Relaxed structures from a DFT study of the L10 TiAl(101) / 7.2 F atoms per nm² / L10 TiAl(101) junction

They can include metastable forms and reference structures, such as a clean host or a free molecule. Learned potentials proposed many of the starting structures, and made any amorphous part.

The stack (Al49F5Ti49), relaxed in r2SCAN under constraints:
103
Lattice="7.4861 0 0 -3.0761 9.2798 0 0 0 37" pbc="T T F"
Ti 4.132 0.443 6.5
Al 6.819 1.371 6.5
Ti 2.02 2.299 6.5
Al 4.707 3.227 6.5
Ti -0.093 4.155 6.5
Al 2.594 5.083 6.5
Ti 5.281 6.011 6.5
Al 0.482 6.939 6.5
Ti 3.169 7.867 6.5
Al -1.631 8.795 6.5
Al 5.763 0.169 8.812
Ti 0.964 1.097 8.812
Al 3.65 2.025 8.812
Ti 6.337 2.953 8.812
Al 1.538 3.881 8.812
Ti 4.225 4.809 8.812
Al -0.574 5.737 8.812
Ti 2.112 6.665 8.812
Al 4.799 7.593 8.812
Ti 0 8.521 8.812
Al 2.628 0.796 11.131
Ti 5.309 1.758 11.127
Al 0.497 2.659 11.078
Ti 3.152 3.608 11.132
Al 5.81 4.542 11.111
Ti 1.025 5.473 11.074
Al 3.742 6.415 11.141
Al 1.653 8.266 11.142
Ti -1.082 7.288 11.155
Ti 4.36 9.194 11.157
Ti -0.04 4.193 13.222
Al 2.683 5.28 13.349
Al 0.68 7.157 13.35
Ti 2.073 2.351 13.356
Al 4.748 3.312 13.402
Ti 4.253 0.621 13.512
Al 6.913 1.512 13.482
Ti 5.32 5.995 13.537
Ti 3.323 8.021 13.516
Al -1.49 8.875 13.508
F 1.682 4.106 14.407
F -0.656 5.135 14.849
Ti 6.305 3.184 15.727
Al 5.873 0.399 15.829
Ti 1.038 1.222 15.786
Al -2.565 7.841 15.843
Al 3.771 2.146 15.857
Al 4.205 4.883 15.923
Ti 2.424 6.905 15.939
Ti 0.16 8.748 15.897
F -0.923 7.026 16.31
F 0.759 3.19 16.412
F 1.054 5.599 16.387
Ti 0.025 0.008 18.156
Al 2.688 1.008 18.177
Ti 5.367 1.891 18.201
Al 3.893 6.563 18.232
Al 1.763 8.43 18.207
Al 0.531 2.783 18.261
Ti 3.358 3.808 18.251
Al -1.534 4.641 18.283
Ti 1.262 5.726 18.305
Ti -0.879 7.556 18.308
Ti 4.304 0.69 20.519
Al -0.472 1.624 20.528
Ti 2.24 2.587 20.512
Al 4.93 3.476 20.529
Ti 0.13 4.405 20.522
Ti -2.012 6.253 20.498
Ti 3.35 8.119 20.532
Al -1.444 9.076 20.537
Al 2.813 5.353 20.56
Al 0.683 7.21 20.576
Al 5.978 0.448 22.835
Ti 1.185 1.378 22.841
Al 3.866 2.3 22.84
Ti -0.928 3.236 22.848
Al 1.754 4.157 22.843
Ti 4.437 5.08 22.844
Al -0.364 6.013 22.844
Al -2.472 7.868 22.837
Ti 2.326 6.945 22.862
Ti 0.219 8.807 22.864
Ti 0.126 0.176 25.154
Al 2.813 1.104 25.154
Ti 5.5 2.032 25.154
Al 0.701 2.96 25.154
Ti 3.388 3.888 25.154
Al -1.412 4.816 25.154
Ti 1.275 5.744 25.154
Al 3.962 6.672 25.154
Ti -0.837 7.6 25.154
Al 1.85 8.528 25.154
Ti 4.444 0.83 27.466
Al -0.355 1.758 27.466
Ti 2.331 2.686 27.466
Al 5.018 3.614 27.466
Ti 0.219 4.542 27.466
Al 2.906 5.47 27.466
Ti -1.893 6.398 27.466
Al 0.793 7.326 27.466
Ti 3.48 8.254 27.466
Al -1.319 9.182 27.466

The stack (Al49F5Ti49), relaxed in r2SCAN under constraints:
103
Lattice="7.4861 0 0 -3.0761 9.2798 0 0 0 37" pbc="T T F"
Ti 4.132 0.443 6.5
Al 6.819 1.371 6.5
Ti 2.02 2.299 6.5
Al 4.707 3.227 6.5
Ti -0.093 4.155 6.5
Al 2.594 5.083 6.5
Ti 5.281 6.011 6.5
Al 0.482 6.939 6.5
Ti 3.169 7.867 6.5
Al -1.631 8.795 6.5
Al 5.763 0.169 8.812
Ti 0.964 1.097 8.812
Al 3.65 2.025 8.812
Ti 6.337 2.953 8.812
Al 1.538 3.881 8.812
Ti 4.225 4.809 8.812
Al -0.574 5.737 8.812
Ti 2.112 6.665 8.812
Al 4.799 7.593 8.812
Ti 0 8.521 8.812
Al 2.615 0.808 11.124
Ti 5.304 1.765 11.12
Al 0.486 2.678 11.089
Ti 3.178 3.625 11.146
Al 5.841 4.536 11.101
Ti 1.037 5.478 11.123
Al 3.728 6.41 11.128
Ti -1.072 7.3 11.136
Al 1.643 8.264 11.128
Ti 4.349 9.193 11.134
Ti 2.057 2.342 13.353
Al 4.768 3.33 13.423
Ti -0.082 4.173 13.355
Al 2.71 5.25 13.367
Ti 5.305 6.089 13.409
Al 0.644 7.11 13.391
Ti 4.229 0.607 13.502
Al 6.898 1.464 13.45
Ti 3.297 8.004 13.458
Al -1.513 8.885 13.477
F 0.418 6.701 15.242
F 0.122 4.293 15.272
F 2.099 2.866 15.351
Ti 6.239 2.987 15.722
Al 4.462 5.011 15.738
Al 5.865 0.214 15.827
Ti 1.014 1.144 15.76
Al 3.741 2.051 15.813
Al 4.89 7.747 15.8
Ti 2.355 6.706 15.931
Ti 0.136 8.668 15.867
F 1.83 4.759 16.81
F -0.503 5.79 17.253
Al 2.663 1.016 18.145
Ti 5.336 1.873 18.143
Ti 3.345 3.903 18.117
Ti 4.409 9.275 18.145
Al 1.747 8.38 18.172
Al 0.494 2.737 18.302
Al -1.505 4.613 18.304
Al 3.914 6.582 18.254
Ti -0.895 7.543 18.304
Ti 1.221 5.703 18.441
Ti 4.289 0.687 20.487
Al -0.486 1.623 20.513
Ti 2.252 2.601 20.486
Al 4.918 3.471 20.515
Ti -1.985 6.273 20.519
Ti 3.341 8.124 20.525
Al -1.461 9.091 20.525
Ti 0.142 4.411 20.585
Al 2.847 5.346 20.552
Al 0.67 7.225 20.589
Al 5.97 0.447 22.832
Ti 1.182 1.389 22.83
Al 3.867 2.301 22.822
Ti 4.445 5.081 22.846
Al -2.477 7.878 22.837
Ti -0.929 3.236 22.863
Al 1.768 4.149 22.851
Al -0.365 6.018 22.862
Ti 2.322 6.937 22.862
Ti 0.212 8.81 22.851
Ti 0.125 0.177 25.153
Al 2.812 1.105 25.153
Ti 5.499 2.033 25.153
Al 0.7 2.961 25.153
Ti 3.387 3.889 25.153
Al -1.413 4.817 25.153
Ti 1.274 5.745 25.153
Al 3.961 6.673 25.153
Ti -0.838 7.601 25.153
Al 1.849 8.529 25.153
Ti 4.443 0.831 27.465
Al -0.356 1.759 27.465
Ti 2.33 2.686 27.465
Al 5.017 3.614 27.465
Ti 0.218 4.542 27.465
Al 2.905 5.47 27.465
Ti -1.894 6.398 27.465
Al 0.792 7.326 27.465
Ti 3.479 8.254 27.465
Al -1.32 9.182 27.465

The stack (Al54F5Ti54), relaxed in r2SCAN under constraints:
113
Lattice="7.4861 0 0 -3.0761 9.2798 0 0 0 37" pbc="T T F"
Ti 4.132 0.443 6.5
Al 6.819 1.371 6.5
Ti 2.02 2.299 6.5
Al 4.707 3.227 6.5
Ti -0.093 4.155 6.5
Al 2.594 5.083 6.5
Ti 5.281 6.011 6.5
Al 0.482 6.939 6.5
Ti 3.169 7.867 6.5
Al -1.631 8.795 6.5
Al 5.763 0.169 8.812
Ti 0.964 1.097 8.812
Al 3.65 2.025 8.812
Ti 6.337 2.953 8.812
Al 1.538 3.881 8.812
Ti 4.225 4.809 8.812
Al -0.574 5.737 8.812
Ti 2.112 6.665 8.812
Al 4.799 7.593 8.812
Ti 0 8.521 8.812
Al 2.598 0.829 11.124
Ti 5.28 1.75 11.118
Al 0.486 2.686 11.126
Ti 3.168 3.608 11.126
Al 5.86 4.538 11.132
Ti 1.057 5.459 11.102
Al 3.748 6.398 11.13
Ti -1.05 7.32 11.104
Al 1.64 8.253 11.123
Ti 4.325 9.186 11.123
Ti 4.224 0.583 13.445
Al 6.909 1.512 13.438
Al 4.825 3.364 13.439
Ti 0.05 4.297 13.449
Al 2.721 5.191 13.43
Ti 5.414 6.148 13.435
Al 0.594 7.057 13.391
Al -1.536 8.914 13.407
Ti 2.113 2.401 13.455
Ti 3.29 8.014 13.469
Al 5.889 0.347 15.684
Ti 0.995 1.181 15.717
Al 3.823 2.206 15.706
Ti 2.157 6.713 15.659
Al 4.871 7.705 15.737
Ti 0.016 8.543 15.662
Ti -1.014 3.098 15.766
Al 1.665 3.981 15.791
Ti 4.329 4.981 15.812
Al -0.485 5.838 15.761
F 3.596 1.799 17.556
F 0.226 8.67 17.579
F 2.202 7.244 17.657
Al 0.155 0.109 18.048
Ti -1.143 7.366 18.032
Al 0.582 2.845 18.112
Al -1.518 4.591 18.139
Ti 1.118 5.522 18.071
Al 3.845 6.428 18.124
Ti 5.535 1.802 18.244
Ti 3.316 3.766 18.181
F 1.933 9.137 19.121
F 2.678 0.889 19.565
Ti 3.45 8.281 20.429
Al 4.928 3.478 20.485
Ti 0.104 4.373 20.458
Al 2.768 5.395 20.457
Ti -2.045 6.251 20.456
Al -0.391 1.681 20.566
Ti 2.286 2.642 20.617
Al 0.599 7.116 20.614
Al -1.401 8.992 20.617
Ti 4.401 0.801 20.753
Ti 1.197 1.373 22.831
Ti -0.962 3.224 22.837
Al 1.721 4.191 22.838
Ti 4.395 5.067 22.8
Al -0.38 6.003 22.825
Ti 2.358 6.981 22.799
Al -2.463 7.851 22.828
Al 6.029 0.446 22.865
Al 3.852 2.326 22.901
Ti 0.248 8.791 22.898
Al 0.706 2.979 25.15
Al -1.409 4.828 25.145
Ti 1.289 5.77 25.142
Al 3.974 6.683 25.135
Ti 0.142 0.182 25.159
Al 2.818 1.119 25.175
Ti 5.505 2.038 25.175
Ti 3.395 3.911 25.164
Ti -0.822 7.617 25.176
Al 1.875 8.53 25.165
Ti 4.458 0.847 27.467
Al -0.341 1.775 27.467
Ti 2.346 2.703 27.467
Al 5.033 3.631 27.467
Ti 0.233 4.559 27.467
Al 2.92 5.487 27.467
Ti -1.879 6.415 27.467
Al 0.808 7.343 27.467
Ti 3.495 8.271 27.467
Al -1.305 9.199 27.467
Al 6.089 0.573 29.779
Ti 1.29 1.501 29.779
Al 3.977 2.429 29.779
Ti -0.823 3.357 29.779
Al 1.864 4.285 29.779
Ti 4.551 5.213 29.779
Al -0.248 6.141 29.779
Ti 2.438 7.069 29.779
Al -2.361 7.997 29.779
Ti 0.326 8.925 29.779

The stack (Al49F5Ti49), relaxed in r2SCAN under constraints:
103
Lattice="7.4861 0 0 -3.0761 9.2798 0 0 0 37" pbc="T T F"
Ti 4.132 0.443 6.5
Al 6.819 1.371 6.5
Ti 2.02 2.299 6.5
Al 4.707 3.227 6.5
Ti -0.093 4.155 6.5
Al 2.594 5.083 6.5
Ti 5.281 6.011 6.5
Al 0.482 6.939 6.5
Ti 3.169 7.867 6.5
Al -1.631 8.795 6.5
Al 5.763 0.169 8.812
Ti 0.964 1.097 8.812
Al 3.65 2.025 8.812
Ti 6.337 2.953 8.812
Al 1.538 3.881 8.812
Ti 4.225 4.809 8.812
Al -0.574 5.737 8.812
Ti 2.112 6.665 8.812
Al 4.799 7.593 8.812
Ti 0 8.521 8.812
Al 2.608 0.831 11.145
Al 0.488 2.676 11.14
Ti 3.197 3.627 11.132
Al 5.877 4.513 11.112
Ti 1.056 5.452 11.118
Al 3.735 6.401 11.094
Ti -1.057 7.316 11.115
Al 1.625 8.258 11.132
Ti 4.317 9.182 11.101
Ti 5.283 1.742 11.15
Ti 5.36 6.085 13.311
Ti 2.13 2.437 13.432
Al 0.577 7.061 13.405
Ti 3.298 7.971 13.383
Al -1.519 8.907 13.429
Al 6.94 1.46 13.479
Al 4.813 3.315 13.473
Ti -0.017 4.259 13.486
Al 2.676 5.203 13.458
Ti 4.251 0.557 13.56
Al -0.485 5.933 15.6
Al 4.887 7.721 15.61
Al 1.677 3.952 15.734
Ti 4.334 4.946 15.738
Al 5.845 0.206 15.82
Ti 1.129 1.175 15.84
Al 3.742 2.154 15.795
Ti 6.4 2.902 15.826
Ti 2.123 6.805 15.75
Al 0.153 8.682 15.805
F -0.651 3.844 17.591
F 4.375 4.954 17.694
F 2.383 6.454 17.774
Ti -1.019 7.478 17.9
Ti 3.145 3.547 18.137
Ti 4.186 9.234 18.089
Ti 0.77 5.318 18.193
Al 2.56 0.787 18.251
Al 5.148 1.627 18.278
Al 0.551 2.559 18.309
Ti 1.567 8.186 18.372
F 4.593 7.34 18.665
F -1.102 5.708 18.808
Al 0.878 1.068 20.616
Ti 3.627 2.046 20.575
Al 6.278 2.966 20.644
Ti 1.497 3.899 20.629
Ti 4.628 7.637 20.64
Al -0.107 8.521 20.597
Ti 5.717 0.175 20.688
Ti -0.654 5.813 20.726
Al 1.967 6.655 20.732
Al 4.107 4.803 20.753
Al 1.942 2.301 22.949
Al 4.041 0.453 22.963
Ti 6.753 1.389 22.977
Ti 4.625 3.223 22.991
Al -0.181 4.162 22.976
Ti 2.494 5.088 23.02
Al 5.173 6.021 22.977
Ti 0.386 6.959 23.043
Al 3.07 7.874 22.996
Ti -1.711 8.808 22.969
Ti 2.419 0.734 25.297
Al 5.106 1.662 25.297
Ti 0.306 2.59 25.297
Al 2.993 3.518 25.297
Ti 5.68 4.445 25.297
Al 0.881 5.373 25.297
Ti 3.568 6.301 25.297
Al -1.232 7.229 25.297
Ti 1.455 8.157 25.297
Al 4.142 9.085 25.297
Ti 5.587 0.08 27.609
Al 0.788 1.008 27.609
Ti 3.475 1.936 27.609
Al 6.162 2.864 27.609
Ti 1.363 3.792 27.609
Al 4.049 4.72 27.609
Ti -0.75 5.648 27.609
Al 1.937 6.576 27.609
Ti 4.624 7.504 27.609
Al -0.176 8.432 27.609

The stack (Al54F5Ti54), relaxed in r2SCAN under constraints:
113
Lattice="7.4861 0 0 -3.0761 9.2798 0 0 0 37" pbc="T T F"
Ti 4.132 0.443 6.5
Al 6.819 1.371 6.5
Ti 2.02 2.299 6.5
Al 4.707 3.227 6.5
Ti -0.093 4.155 6.5
Al 2.594 5.083 6.5
Ti 5.281 6.011 6.5
Al 0.482 6.939 6.5
Ti 3.169 7.867 6.5
Al -1.631 8.795 6.5
Al 5.763 0.169 8.812
Ti 0.964 1.097 8.812
Al 3.65 2.025 8.812
Ti 6.337 2.953 8.812
Al 1.538 3.881 8.812
Ti 4.225 4.809 8.812
Al -0.574 5.737 8.812
Ti 2.112 6.665 8.812
Al 4.799 7.593 8.812
Ti 0 8.521 8.812
Al 2.605 0.813 11.117
Ti 5.275 1.739 11.127
Al 0.476 2.685 11.102
Ti 3.173 3.619 11.136
Al 5.859 4.534 11.133
Ti 1.056 5.474 11.102
Al 3.749 6.398 11.127
Ti -1.068 7.309 11.128
Al 1.617 8.254 11.131
Ti 4.333 9.194 11.103
Al 6.872 1.502 13.426
Ti 2.093 2.371 13.361
Al 4.806 3.333 13.426
Ti 0.059 4.234 13.427
Al 2.693 5.195 13.428
Ti 3.265 8.028 13.383
Al -1.532 8.88 13.443
Ti 4.184 0.575 13.507
Ti 5.365 6.086 13.484
Al 0.573 7.048 13.459
Ti 1.014 1.259 15.598
Al 4.854 7.701 15.632
Al 3.799 2.234 15.703
Al -0.414 5.803 15.689
Ti 2.323 6.761 15.717
Al 5.829 0.297 15.787
Ti 6.385 3.151 15.79
Al 1.652 4.019 15.777
Al 4.362 4.957 15.755
Ti -0.012 8.491 15.939
F 2.048 0.519 17.201
F 0.104 7.77 17.93
Ti -2.941 9.245 17.851
Al 0.591 3.072 18.134
Ti 3.335 3.922 18.065
Al -1.502 4.758 18.137
Al 3.794 6.542 18.087
Ti 5.678 1.921 18.228
Ti 1.078 5.844 18.151
Ti 1.968 8.435 18.164
F 4.05 0.789 18.718
F 2.239 2.296 18.671
F -1.807 8.401 19.414
Al 5.018 3.59 20.48
Ti 0.173 4.519 20.531
Al 2.918 5.471 20.46
Ti -1.845 6.341 20.452
Ti 3.516 8.214 20.494
Al -0.325 1.761 20.553
Ti 2.359 2.782 20.643
Ti 4.576 0.813 20.685
Al 0.917 7.266 20.698
Al -1.144 9.263 20.855
Ti 4.538 5.127 22.801
Al 6.118 0.501 22.909
Ti 1.27 1.468 22.889
Al 3.967 2.37 22.906
Ti -0.856 3.287 22.877
Al 1.839 4.262 22.891
Al -0.25 6.083 22.883
Ti 2.489 7.007 22.933
Al -2.329 7.921 22.884
Ti 0.366 8.836 22.952
Ti 0.236 0.231 25.194
Al 2.92 1.178 25.214
Ti 5.609 2.099 25.211
Al 0.806 3.034 25.204
Ti 3.499 3.964 25.195
Al -1.304 4.884 25.187
Ti 1.39 5.815 25.217
Al 4.095 6.725 25.201
Ti -0.706 7.67 25.229
Al 1.977 8.591 25.228
Ti 4.558 0.898 27.518
Al -0.242 1.826 27.518
Ti 2.445 2.754 27.518
Al 5.132 3.682 27.518
Ti 0.333 4.61 27.518
Al 3.02 5.538 27.518
Ti -1.78 6.466 27.518
Al 0.907 7.394 27.518
Ti 3.594 8.322 27.518
Al -1.205 9.25 27.518
Al 6.188 0.624 29.83
Ti 1.389 1.552 29.83
Al 4.076 2.48 29.83
Ti -0.723 3.408 29.83
Al 1.963 4.336 29.83
Ti 4.65 5.264 29.83
Al -0.149 6.192 29.83
Ti 2.538 7.12 29.83
Al -2.261 8.048 29.83
Ti 0.425 8.976 29.83

The stack (Al54F5Ti54), relaxed in r2SCAN under constraints:
113
Lattice="7.4861 0 0 -3.0761 9.2798 0 0 0 37" pbc="T T F"
Ti 4.132 0.443 6.5
Al 6.819 1.371 6.5
Ti 2.02 2.299 6.5
Al 4.707 3.227 6.5
Ti -0.093 4.155 6.5
Al 2.594 5.083 6.5
Ti 5.281 6.011 6.5
Al 0.482 6.939 6.5
Ti 3.169 7.867 6.5
Al -1.631 8.795 6.5
Al 5.763 0.169 8.812
Ti 0.964 1.097 8.812
Al 3.65 2.025 8.812
Ti 6.337 2.953 8.812
Al 1.538 3.881 8.812
Ti 4.225 4.809 8.812
Al -0.574 5.737 8.812
Ti 2.112 6.665 8.812
Al 4.799 7.593 8.812
Ti 0 8.521 8.812
Al 2.589 0.834 11.102
Ti 5.308 1.781 11.148
Al 0.49 2.682 11.125
Ti 3.169 3.605 11.085
Al 5.865 4.556 11.133
Al 3.759 6.392 11.147
Ti -1.03 7.345 11.112
Al 1.655 8.234 11.12
Ti 4.309 9.16 11.114
Ti 1.067 5.459 11.165
Ti 4.22 0.541 13.334
Al 6.905 1.466 13.41
Ti 2.175 2.469 13.419
Al 4.803 3.343 13.427
Al 2.706 5.202 13.446
Al 0.614 7.013 13.444
Al -1.531 8.917 13.408
Ti -0.032 4.204 13.475
Ti -2.027 6.17 13.466
Ti 3.278 7.972 13.536
Al 3.741 2.142 15.637
Ti 0.157 8.624 15.646
Al 5.874 0.281 15.686
Ti 0.985 1.229 15.656
Al 1.679 4.027 15.677
Al 6.38 2.982 15.847
Ti 4.358 4.87 15.753
Al -0.469 5.871 15.776
Al -2.523 7.7 15.81
Al 2.23 6.761 15.892
F 1.315 1.342 17.616
F 0.194 8.881 17.637
Ti -0.062 4.274 18.026
Ti 6.868 1.317 18.247
Ti 4.815 3.286 18.2
Ti 2.715 5.185 18.204
Al 5.366 6.015 18.186
Ti 0.484 6.899 18.162
Al 3.305 7.805 18.262
Ti -1.645 8.782 18.448
F 5.331 0.104 18.689
F 3.569 1.884 18.687
F 1.691 3.508 18.652
Al 6.342 2.907 20.54
Ti -0.616 5.636 20.501
Ti 3.637 1.978 20.64
Ti 1.514 3.874 20.64
Al 4.209 4.739 20.586
Al 2.063 6.607 20.586
Ti 4.709 7.462 20.614
Ti 5.759 0.121 20.718
Al 0.899 0.986 20.749
Al -0.077 8.408 20.766
Ti 0.421 2.582 22.948
Al 3.114 3.531 22.939
Ti 5.791 4.442 22.894
Al 0.991 5.389 22.924
Ti 3.676 6.285 22.917
Al -1.107 7.224 22.949
Ti 2.575 0.744 23.03
Al 5.247 1.675 22.955
Ti 1.603 8.167 22.979
Al 4.294 9.073 22.976
Ti 4.754 3.248 25.249
Al 4.202 0.469 25.281
Ti 6.881 1.396 25.268
Al 2.071 2.336 25.275
Al -0.044 4.185 25.251
Ti 2.646 5.113 25.261
Al 5.339 6.031 25.251
Ti 0.546 6.966 25.261
Al 3.238 7.886 25.269
Ti -1.557 8.83 25.282
Ti 5.833 0.202 27.576
Al 1.033 1.13 27.576
Ti 3.72 2.058 27.576
Al 6.407 2.986 27.576
Ti 1.608 3.914 27.576
Al 4.295 4.842 27.576
Ti -0.505 5.77 27.576
Al 2.182 6.698 27.576
Ti 4.869 7.626 27.576
Al 0.07 8.554 27.576
Ti 2.664 0.856 29.888
Al 5.351 1.784 29.888
Ti 0.552 2.712 29.888
Al 3.238 3.64 29.888
Ti 5.925 4.568 29.888
Al 1.126 5.496 29.888
Ti 3.813 6.424 29.888
Al -0.986 7.352 29.888
Ti 1.7 8.28 29.888
Al 4.387 9.208 29.888

The stack (Al49F5Ti49), relaxed in r2SCAN under constraints:
103
Lattice="7.4861 0 0 -3.0761 9.2798 0 0 0 37" pbc="T T F"
Ti 4.132 0.443 6.5
Al 6.819 1.371 6.5
Ti 2.02 2.299 6.5
Al 4.707 3.227 6.5
Ti -0.093 4.155 6.5
Al 2.594 5.083 6.5
Ti 5.281 6.011 6.5
Al 0.482 6.939 6.5
Ti 3.169 7.867 6.5
Al -1.631 8.795 6.5
Al 5.763 0.169 8.812
Ti 0.964 1.097 8.812
Al 3.65 2.025 8.812
Ti 6.337 2.953 8.812
Al 1.538 3.881 8.812
Ti 4.225 4.809 8.812
Al -0.574 5.737 8.812
Ti 2.112 6.665 8.812
Al 4.799 7.593 8.812
Ti 0 8.521 8.812
Al 2.614 0.82 11.15
Ti 5.297 1.749 11.103
Al 0.489 2.668 11.13
Ti 3.143 3.593 11.11
Al 5.837 4.519 11.111
Ti 1.024 5.46 11.137
Al 3.728 6.38 11.131
Ti -1.058 7.303 11.136
Al 1.654 8.253 11.122
Ti 4.338 9.166 11.141
Ti 4.319 0.571 13.448
Al 6.939 1.48 13.433
Al 4.756 3.292 13.381
Ti -0.055 4.225 13.377
Al 2.639 5.149 13.419
Ti 5.333 6.042 13.354
Al 0.686 7.142 13.394
Ti 3.333 7.936 13.432
Al -1.437 8.966 13.391
Ti 2.105 2.412 13.5
F -1.167 5.14 15.054
F 4.405 6.852 15.089
F 0.429 6.898 15.273
Al 1.1 1.315 15.738
Ti -0.934 3.051 15.724
Ti 4.323 4.84 15.695
Al 5.897 0.353 15.773
Al 3.861 2.19 15.78
Al 1.781 4.007 15.815
Ti 2.403 6.93 15.841
Ti 0.087 8.828 15.895
F -1.664 7.907 16.656
F -0.464 5.846 17.233
Ti 0.199 0.025 17.957
Ti 5.474 1.942 18.077
Ti 3.47 3.844 18.139
Al 1.883 8.44 18.128
Al 2.824 1.062 18.191
Al 0.697 2.86 18.168
Ti 1.343 5.632 18.229
Al -1.413 4.662 18.317
Al 3.938 6.516 18.313
Ti -0.716 7.56 18.367
Al -0.327 1.667 20.422
Ti 4.457 0.724 20.466
Ti 2.38 2.624 20.467
Al 5.042 3.49 20.497
Ti 0.282 4.481 20.518
Al 2.94 5.366 20.515
Ti -1.862 6.317 20.525
Al 0.871 7.225 20.525
Ti 3.555 8.219 20.451
Al -1.315 9.128 20.484
Ti 0.144 0.064 22.806
Al 2.833 0.995 22.775
Ti 5.522 1.912 22.806
Al 0.721 2.839 22.777
Ti 3.41 3.774 22.815
Al -1.395 4.699 22.794
Ti 1.289 5.623 22.849
Al 3.974 6.57 22.787
Ti -0.809 7.496 22.823
Al 1.88 8.414 22.772
Al 5.997 0.328 25.108
Ti 1.198 1.256 25.108
Al 3.885 2.184 25.108
Ti -0.914 3.112 25.108
Al 1.773 4.04 25.108
Ti 4.459 4.968 25.108
Al -0.34 5.896 25.108
Ti 2.347 6.824 25.108
Al -2.452 7.752 25.108
Ti 0.235 8.68 25.108
Ti 4.367 0.602 27.421
Al -0.432 1.53 27.421
Ti 2.254 2.458 27.421
Al 4.941 3.386 27.421
Ti 0.142 4.314 27.421
Al 2.829 5.242 27.421
Ti -1.97 6.17 27.421
Al 0.716 7.098 27.421
Ti 3.403 8.026 27.421
Al -1.396 8.954 27.421

The stack (Al54F5Ti54), relaxed in r2SCAN under constraints:
113
Lattice="7.4861 0 0 -3.0761 9.2798 0 0 0 37" pbc="T T F"
Ti 4.132 0.443 6.5
Al 6.819 1.371 6.5
Ti 2.02 2.299 6.5
Al 4.707 3.227 6.5
Ti -0.093 4.155 6.5
Al 2.594 5.083 6.5
Ti 5.281 6.011 6.5
Al 0.482 6.939 6.5
Ti 3.169 7.867 6.5
Al -1.631 8.795 6.5
Al 5.763 0.169 8.812
Ti 0.964 1.097 8.812
Al 3.65 2.025 8.812
Ti 6.337 2.953 8.812
Al 1.538 3.881 8.812
Ti 4.225 4.809 8.812
Al -0.574 5.737 8.812
Ti 2.112 6.665 8.812
Al 4.799 7.593 8.812
Ti 0 8.521 8.812
Al 2.587 0.823 11.131
Ti 5.282 1.746 11.115
Al 0.487 2.681 11.127
Ti 3.17 3.612 11.136
Al 5.86 4.534 11.121
Ti 1.057 5.478 11.139
Al 3.738 6.385 11.117
Ti -1.071 7.316 11.123
Al 1.617 8.25 11.115
Ti 4.311 9.161 11.118
Ti 4.241 0.564 13.426
Al 6.945 1.489 13.414
Al 4.821 3.35 13.416
Ti 0.014 4.27 13.444
Ti 5.345 6.104 13.431
Ti 3.225 7.942 13.399
Ti 2.123 2.416 13.466
Al 2.682 5.184 13.462
Al 0.544 7.063 13.466
Al -1.557 8.911 13.479
Al 6.014 0.322 15.606
Al 3.799 2.237 15.636
Ti 6.451 3.082 15.731
Al -0.529 5.853 15.746
Ti 2.185 6.784 15.737
Al 4.861 7.674 15.747
Ti 0.08 8.649 15.735
Ti 1.073 1.271 15.804
Al 1.621 4.041 15.809
Ti 4.302 4.902 15.777
F 4.281 0.764 16.881
F 2.059 0.17 17.424
F 1.019 7.712 17.405
Ti 0.049 0.132 18.136
Ti 5.428 2.015 18.144
Al 0.529 2.967 18.139
Ti 3.247 3.778 18.094
Al -1.495 4.737 18.091
Ti 1.237 5.711 18.135
Al 3.947 6.538 18.079
Ti -0.956 7.48 18.259
F 2.414 9.258 18.836
F 3.412 1.752 18.873
Al 2.825 5.437 20.411
Ti 3.473 8.159 20.395
Ti 4.389 0.786 20.515
Al -0.364 1.798 20.477
Ti 2.294 2.728 20.469
Al 5.006 3.607 20.48
Ti 0.104 4.618 20.468
Al -1.984 6.35 20.485
Al 0.674 7.299 20.553
Al -1.428 9.13 20.553
Al 6.049 0.543 22.732
Al 3.933 2.428 22.743
Ti 4.484 5.223 22.71
Ti 2.324 7.06 22.75
Ti 1.264 1.493 22.793
Ti -0.856 3.337 22.799
Al 1.798 4.284 22.763
Al -0.329 6.14 22.801
Al -2.44 7.991 22.789
Ti 0.283 8.96 22.855
Ti 0.17 0.308 25.104
Al 2.851 1.227 25.107
Ti 5.532 2.129 25.087
Al 0.744 3.078 25.094
Ti 3.434 3.999 25.073
Al -1.381 4.926 25.083
Ti 1.314 5.851 25.099
Al 3.995 6.783 25.071
Ti -0.803 7.721 25.084
Al 1.902 8.631 25.096
Al 1.793 0.015 27.401
Ti 4.479 0.943 27.401
Al -0.32 1.871 27.401
Ti 2.367 2.799 27.401
Al 5.054 3.727 27.401
Ti 0.255 4.654 27.401
Al 2.941 5.582 27.401
Ti -1.858 6.51 27.401
Al 0.829 7.438 27.401
Ti 3.516 8.366 27.401
Al 6.11 0.668 29.713
Ti 1.311 1.596 29.713
Al 3.998 2.524 29.713
Ti -0.802 3.452 29.713
Al 1.885 4.38 29.713
Ti 4.572 5.308 29.713
Al -0.227 6.236 29.713
Ti 2.46 7.164 29.713
Al -2.34 8.092 29.713
Ti 0.347 9.02 29.713
